CrNbC2 (11-20) (P-6m2, hexagonal), 5.8 Å film by DFT (PBE) (remark: doubtful) → average DOS within approximately ±0.2 eV of the Fermi level 0.906 states/eV per atom